When ordered AgCl₀.₅Br₀.₅ (P3m1) is calculated with SevenNet-l3i5 (machine-learned potential), the lowest optical phonon at the zone centre (negative if imaginary) is 19.67 cm⁻¹.
When TiNi2Cu (Fm-3m) is calculated with LDA, the density of states within about 0.2 eV of the Fermi level is 0.913 states/eV per atom and the mean Fermi velocity is 3.355 10⁵ m/s.
We ran PBE0 on GeSi2O6 (C222) and found that its theoretical band gap is 7.30 eV.
We ran r2SCAN on ordered Nb₀.₅Ta₀.₅C (P4/mmm) and found that its volume is 11.2 Å³ per atom.
When ordered Ga₀.₅Al₀.₅P₀.₂₅As₀.₇₅ (Amm2) is calculated with PBEsol (remark: doubtful), the mean electronic relative permittivity is 10.90.
We ran PBE+D3(BJ) on BiGaSeTe₂ (R3m) and found that its lowest optical phonon at the zone centre (negative if imaginary) is 28.26 cm⁻¹.
We ran LDA on Pb2ZrNbO6 (P4/mmm) and found that its density of states within about 0.2 eV of the Fermi level is 0.449 states/eV per atom.
When Hf₄Ni₃P₈ (P-4m2) is calculated with PBEsol (remark: doubtful: it includes the strain energy of another functional's geometry), the energy of formation is -1.00 eV per atom.